DFT results

PBEsol gives the (100) surface of Y2Pt2Bi (space group P4/mbm) (11.8 Å film) a surface energy σ of 1.32 J/m².